DFT results

## the reaction RhF6* + B* → RhF5* + BF* on Rh(111) precovered with 23.8 B per nm², 1.01 nm² cell
RPBE//rev-vdW-DF2 results
remark: the layer has a lower arrangement that the search missed; the barrier may be too high, as the path starts above the reactants' lowest state; the surface itself rearranges; the layer rearranges into a lower form than its reference; only an estimate, as no saddle converged; further bonds break past the saddle
ΔΔE_TS (covered − clean, each vs. gas phase): -2.79 eV

## the reaction IrCl(CO)3* + B* → Ir(CO)3* + BCl* on Ir(111) precovered with 21.3 B per nm², 1.03 nm² cell
rev-vdW-DF2 results
remark: this method missed its lab check on clean surfaces' barriers; the search may have missed a lower arrangement of the layer
ΔΔE_TS (covered − clean, each vs. gas phase): 1.75 eV